First-principles data

WMo3S3Se5 [No. 156], +1.6% biaxial strain in the (0001) plane by PBE+D3(BJ) => cell length a 3.280 Å, c lattice constant 24.87 Å, density 6.899 g/cm^3, mean nearest-neighbour (NN) spacing 2.478 Å, shortest center-to-vertex distance in the S coordination polyhedron 2.421 Å, largest S–ligand distance in the first coordination shell 2.427 Å